With r2SCAN+rVV10, we obtain for beta-KSiH3 [Pnma] a formation energy per atom of -0.2 eV/atom.
With r²SCAN, we obtain for LiAg5Au4 [P-1] a formation energy per atom of -0.2 eV/atom.
With r²SCAN, we obtain for TbMn2Ge2 [I4/mmm] a formation energy per atom of -0.6 eV/atom.
Calculations on ScAl3N4 [Amm2] with r²SCAN yield a formation energy per atom of -1.6 eV/atom.
Calculations on Li3FeO3 [Pnma] with r²SCAN yield a formation energy per atom of -1.9 eV/atom.
With rev-vdW-DF2, we obtain for Sb2TeS2 [C2/m] a formation energy per atom of -0.2 eV/atom.
Experimentally, MnSi (P213) has a formation enthalpy of -14.48 kcal/mol, or -0.314 eV/atom (298 K). Calculations on B20 MnSi with r²SCAN yield a formation energy per atom of -0.3 eV/atom.
Calculations on CaLaFeWO6 [P1] with r2SCAN+U yield a formation energy per atom of -2.8 eV/atom.
With r2SCAN+U, we obtain for Cu2NiSiO5 [C2/m] a formation energy per atom of -1.6 eV/atom.
Experiment gives GaP (cubic, F-43m) a formation enthalpy of -102 kJ/mol. With r²SCAN, we obtain for 2H-GaP a formation energy per atom of -0.5 eV/atom.
With r²SCAN, we obtain for SrAg8Ga4 [I4/mmm] a formation energy per atom of -0.1 eV/atom.
With r²SCAN, we obtain for Ba6Ga5N [R-3c] a formation energy per atom of -0.6 eV/atom.